DFT results

When NbTl₃Se₄ (space group I4̄3m, no. 217) is calculated with GGA-PBEsol, the harmonic average of the effective mass of holes over crystal directions is 0.624 m₀.

We ran rVV10 on Ge₄SSe₂Te (space group Pm, no. 6) (under biaxial strain of +2.25% in the (001) plane, other dimensions fixed) (remark: without LO-TO splitting) and found that its highest optical phonon frequency at Γ is 275 cm-1.

When ErNbO4 (space group I-4m2) is calculated with GGA-PBEsol, the spin polarization around the Fermi energy is -100 % and the largest local magnetic moment (spin contribution) is 2.854 μB.

We ran vdW-DF-C09 on AuAg2Cl3 (space group Cmcm) and found that its volume is 21.2 Å3/atom.